First-principles data

- ZrSi3 [Pm-3m]: r2SCAN elastic constant C33 142.4 GPa, elastic constant C44 61.61 GPa, Poisson's ratio (Hill average) 0.322, longitudinal speed of sound in a polycrystal 6.182 km/s, transverse speed of sound in a polycrystal 3.167 km/s, elastic Debye temperature 422.5 K
- KBiHf2O6 [R3]: PBEsol elastic constant C33 184.0 GPa, elastic constant C44 77.56 GPa, transverse speed of sound in a polycrystal 2.981 km/s, elastic Debye temperature 411.2 K
- NiCaN [P42/mmc]: r2SCAN elastic constant C33 148.8 GPa, elastic constant C44 45.39 GPa, Poisson's ratio (Hill average) 0.284, longitudinal speed of sound in a polycrystal 6.762 km/s, transverse speed of sound in a polycrystal 3.713 km/s, elastic Debye temperature 504.2 K
- Mo3Hf4 [R-3m]: PBEsol elastic constant C33 164.3 GPa, elastic constant C44 47.94 GPa, Poisson's ratio (Hill average) 0.399, longitudinal speed of sound in a polycrystal 3.867 km/s, transverse speed of sound in a polycrystal 1.585 km/s, elastic Debye temperature 203.1 K
- RhScH6 [R-3m]: r2SCAN elastic constant C33 157.1 GPa, elastic constant C44 23.45 GPa, Poisson's ratio (Hill average) 0.309, longitudinal speed of sound in a polycrystal 5.753 km/s, transverse speed of sound in a polycrystal 3.024 km/s, elastic Debye temperature 518.7 K
- RbN3 [R-3m]: PBEsol elastic constant C33 39.03 GPa, elastic constant C44 2.51 GPa, Poisson's ratio (Hill average) 0.386, longitudinal speed of sound in a polycrystal 3.032 km/s, transverse speed of sound in a polycrystal 1.304 km/s, elastic Debye temperature 154.1 K
- Ga4As3Sb [P-4m2]: r2SCAN elastic constant C33 107.0 GPa, elastic constant C44 53.55 GPa, Poisson's ratio (Hill average) 0.235, Vickers hardness (empirical estimate) 6.466 GPa, longitudinal speed of sound in a polycrystal 4.800 km/s, transverse speed of sound in a polycrystal 2.826 km/s
- Co2Mg2Si [P4/mbm], using the Mg2Co2Ge cell parameters: PBEsol elastic constant C33 163.9 GPa, elastic constant C44 55.11 GPa, Poisson's ratio (Hill average) 0.263, longitudinal speed of sound in a polycrystal 6.247 km/s, transverse speed of sound in a polycrystal 3.542 km/s, elastic Debye temperature 480.8 K
- La4Al2O [I4/mmm], on the lattice of La4In2O: r2SCAN elastic constant C33 61.71 GPa, elastic constant C44 19.33 GPa, Poisson's ratio (Hill average) 0.270, longitudinal speed of sound in a polycrystal 4.056 km/s, transverse speed of sound in a polycrystal 2.276 km/s, elastic Debye temperature 241.9 K
- SnIn2BaO6 [R-3]: r2SCAN elastic constant C33 125.8 GPa, elastic constant C44 22.84 GPa, Poisson's ratio (Hill average) 0.297, longitudinal speed of sound in a polycrystal 5.105 km/s, transverse speed of sound in a polycrystal 2.743 km/s, elastic Debye temperature 355.5 K
- SnCaCl6 [R-3]: r2SCAN elastic constant C33 45.68 GPa, elastic constant C44 20.28 GPa, Poisson's ratio (Hill average) 0.248, longitudinal speed of sound in a polycrystal 3.755 km/s, transverse speed of sound in a polycrystal 2.173 km/s, elastic Debye temperature 240.9 K
- Co3AlSc2 [R-3m]: PBEsol elastic constant C33 230.6 GPa, elastic constant C44 43.24 GPa, Poisson's ratio (Hill average) 0.328, longitudinal speed of sound in a polycrystal 6.205 km/s, transverse speed of sound in a polycrystal 3.139 km/s, elastic Debye temperature 437.6 K